DFT results

compound; symmetry; case; method; remark; result
MgZnF2; R-3m; -; DFT-r2SCAN; doubtful; "c-axis lattice parameter 25.50 Å; average bond length from Zn to its 12 closest atoms 3.326 Å"
(100)-oriented Mg2Zn3Te5 surface; I-4m2; film thickness 4.4 Å; DFT-r2SCAN; -; surface energy per unit area 0.28 J/m2
(001)-oriented Sr8Ag surface; I4/mmm; film thickness 8.8 Å; HISS; doubtful: the k-mesh, or the interpolation on it, may be too coarse; work function 2.64 eV
(100)-oriented WRhPtNi surface; I-4m2; film thickness 9.5 Å; DFT-PBEsol; -; surface energy per unit area 3.10 J/m2
(10-10)-oriented RuIr surface; P-3m1; film thickness 9.4 Å; DFT-r2SCAN; -; "mean distance to the closest neighbouring atom 2.618 Å; film thickness (nucleus to nucleus) 7.628 Å; closest atom–atom distance 2.585 Å"
Nb2MoCN2; P3m1; Hf(Nb) (next to 3 C and 3 N), 1 out of 8; DFT-HSE06; -; DOS near EF (about ±0.4 eV) 0.195 states/eV per atom
Li2HfBr6; P-31m; sheet, 1 layer; HSEsol; -; computed minimum vertical band gap 4.571 eV
Hf2SnGeO8; Cmm2; P(O) (site 4 of 4), 1 out of 32; DFT-PBEsol; -; "net μ_spin per cell 1 μ_B; maximum local spin moment 0.464 μ_B"
Ba2Ag2Zn4GaPb; C2; -; DFT-PBEsol; -; computed E_gap 0.00 eV
Ce2Ru2Al; Cmce; -; SG4; doubtful: it includes the strain energy of another functional's geometry; ΔHf -0.39 eV/atom
Cu2HgSnS4; I-42m; Al(Cu), 10% Al substitution; DFT-r2SCAN; -; "a-axis length 5.611 Å; c-axis lattice parameter 11.07 Å; average distance from the impurity site to the 4 nearest atoms 2.288 Å; relative variation of the volume per atom 2.137 %"
SrPO3F; P21/c; neutral O interstitial, 24-atom cell; DD-RSH-CAM; -; "computed widest DOS gap near the Fermi level EF 10.15 eV; computed HOMO-LUMO energy gap ΔEHL 10.15 eV"